Compound  Space group  Method  Result  lab value
SrIn  No. 221  DFT-PBEsol  formation energy -0.46 eV/atom  -
Sc5Pt2  No. 72  r2SCAN, from the Fermi surface  mean plasma frequency 1.95 eV  -
TlPbPS4  No. 62  r2SCAN+rVV10  density 5.41 g/cm³; energy above competing phases 6 meV/atom; cohesive energy 3.59 eV/atom  density 5.405 g/cm³ (orthorhombic, X-ray density)
Sr2MgMoN4  Pnma  DFT-PBEsol  density 4.89 g/cm³  -
Cu5Zn4Ga  No. 123  DFT-r2SCAN  share of sunlight that a flat surface absorbs 22 %; plasmonic quality −ε1/ε2 at 800 nm 3.39; reflectance at 800 nm 90 %; transmittance of daylight through a film 10 nm thick 37 %; contrast of the reflectance between polarisations at 800 nm 5 points; ratio of the second-greatest to the greatest of the three principal plasma energies 1  -
cubic zirconium carbide  -  phonons alone in PBEsol, at 300 K  mean free path of electrons at 300 K 22.2 nm  -
Li2PdPtH2  No. 123  phonons alone in r2SCAN, at 300 K  mean free path of electrons at 300 K in r2SCAN 28.1 nm  -
BiGaO3  No. 7  DFT-r2SCAN  formation energy -1.66 eV/atom  -